DFT results

When [Au(C$_3$H$_4$N$_2$)$_2$]+ in water (linear, singlet, ligand bound by 2 ring N, protonated at ring N ×2; ligand, in any protonation state: imidazole) is calculated with ωB97M-V/SMD//B3LYP-D4 with no outer waters, the partial charge on Au from IAO population analysis is 0.48 e, the mean intrinsic atomic orbital charge per imidazole ligand is 0.26 e and the q$_{IAO}$(most positive H) is 0.380 e.